{"compound": "ICl", "space_group": "Cm", "system": "neutral I vacancy (next to 1 Cl and 1 I), 32-atom cell", "method": "PBEsol+D3(BJ)", "M_tot per cell [μ_B]": 0.993, "maximum local spin moment [μ_B]": 0.126}
{"compound": "H4MnO2Cl2", "space_group": "C2/m", "system": "S substituting for Cl, 1 in 8", "method": "r2SCAN", "remark": "not the ground state", "M_tot per cell [μ_B]": 19, "maximum local spin moment [μ_B]": 4.548}
{"compound": "Sn₂TiO₄", "space_group": "P4₂/mbc", "system": "Ni_Sn, 1 of 8 replaced", "method": "r2SCAN", "M_tot per cell [μ_B]": 2, "maximum local spin moment [μ_B]": 1.576}
{"compound": "ordered Mg₀.₅Hg₀.₅O", "space_group": "R3̄m", "system": "Cu_Mg, 1 of 13 replaced", "method": "LDA", "M_tot per cell [μ_B]": 0.999, "maximum local spin moment [μ_B]": 0.585}
{"compound": "CdHgZn₂S₄", "space_group": "I4̄", "system": "V_Cd⁰, supercell of 32 atoms", "method": "r2SCAN", "remark": "doubtful: the moment doesn't fit the electron count, so bands are partly filled on this k-mesh", "M_tot per cell [μ_B]": 1.194, "maximum local spin moment [μ_B]": 0.168}
{"compound": "K2NiF4-type Ca₂SiO₄", "space_group": "I4/mmm", "system": "Sc_Ca, 1 of 18 replaced", "method": "r2SCAN", "M_tot per cell [μ_B]": 1, "maximum local spin moment [μ_B]": 0.531}
{"compound": "Sr₂H₃B₅O₁₁", "space_group": "C2", "system": "N_O (site 6 of 6), 1 of 22 replaced", "method": "TM", "M_tot per cell [μ_B]": 1, "maximum local spin moment [μ_B]": 0.519}
{"compound": "ZrTiSnS₆", "space_group": "P3m1", "system": "V_Ti⁰, supercell of 36 atoms", "method": "BEEF-vdW", "remark": "doubtful: the moment doesn't fit the electron count, so bands are partly filled on this k-mesh", "M_tot per cell [μ_B]": 0.667, "maximum local spin moment [μ_B]": 0.092}
{"compound": "anatase TiO2", "space_group": "I41/amd", "system": "K substituting for Ti, 1 in 10", "method": "OFR2", "M_tot per cell [μ_B]": 3, "maximum local spin moment [μ_B]": 0.609}
{"compound": "NaRhS₂", "space_group": "R3̄m", "system": "Rh_S⁰, supercell of 28 atoms", "method": "AM05", "M_tot per cell [μ_B]": 1, "maximum local spin moment [μ_B]": 0.505}
{"compound": "Rb₂NaAsF₆", "space_group": "Fm3̄m", "system": "Cd_Na, 1 of 4 replaced", "method": "r2SCAN", "remark": "doubtful", "M_tot per cell [μ_B]": 0.407, "maximum local spin moment [μ_B]": 0.071}
{"compound": "pyrite PtN₂", "system": "W_Pt, 1 of 8 replaced", "method": "r2SCAN+rVV10", "M_tot per cell [μ_B]": 2.058, "maximum local spin moment [μ_B]": 1.528}
{"compound": "Mg₂MnGaN₄", "space_group": "Pmn2₁", "system": "Ga_Mn⁰, supercell of 32 atoms", "method": "PBEsol", "M_tot per cell [μ_B]": 4, "maximum local spin moment [μ_B]": 1.270}
{"compound": "chalcopyrite AgAlTe₂", "system": "Fe_Al, x_Fe = 10%", "method": "PBEsol", "M_tot per cell [μ_B]": 4.928, "maximum local spin moment [μ_B]": 3.326}
{"compound": "cubic ZnO₂", "system": "P_O, 1 of 32 replaced", "method": "r2SCAN+D4", "M_tot per cell [μ_B]": 1, "maximum local spin moment [μ_B]": 0.112}
{"compound": "CrPd₁₄Te", "space_group": "P4/mmm", "system": "Te_Pd⁰ (site 3 of 5), supercell of 32 atoms", "method": "HSE06", "remark": "doubtful", "M_tot per cell [μ_B]": 8.219}
{"compound": "PdSe₆Cl₂", "space_group": "P2₁/c", "system": "Cl_Pd⁰, supercell of 36 atoms", "method": "r2SCAN", "M_tot per cell [μ_B]": 1, "maximum local spin moment [μ_B]": 0.167}
{"compound": "Zr₂Ir₂CoNiAl₂", "space_group": "P4̄m2", "system": "Ag_Ni, 1 of 4 replaced", "method": "PBEsol", "remark": "doubtful", "M_tot per cell [μ_B]": 4.705}
{"compound": "johachidolite (CaAlB₃O₇)", "system": "V_Ca⁰, supercell of 48 atoms", "method": "BEEF-vdW", "M_tot per cell [μ_B]": 2, "maximum local spin moment [μ_B]": 0.196}
{"compound": "chalcopyrite AgGaS2", "space_group": "I-42d", "system": "Te substituting for Ag, 25% Te", "method": "PBEsol", "M_tot per cell [μ_B]": 0.903, "maximum local spin moment [μ_B]": 0.291}
{"compound": "scrutinyite-type SnO₂", "system": "Cu_Sn, 1 of 16 replaced", "method": "HLE16", "M_tot per cell [μ_B]": 3, "maximum local spin moment [μ_B]": 0.735}
{"compound": "Sr₃MnN₃", "space_group": "P6₃/m", "system": "S_N, 1 of 12 replaced", "method": "HSEsol", "M_tot per cell [μ_B]": 9, "maximum local spin moment [μ_B]": 1.970}
{"compound": "BaH2Sn2O4", "space_group": "P21/m", "system": "La substituting for Ba, 1 in 4", "method": "r2SCAN", "M_tot per cell [μ_B]": 1, "maximum local spin moment [μ_B]": 0.027}
{"compound": "Ca₂MgO₃", "space_group": "Immm", "system": "P_O (site 2 of 2), 1 of 15 replaced", "method": "MS1", "M_tot per cell [μ_B]": 1, "maximum local spin moment [μ_B]": 0.283}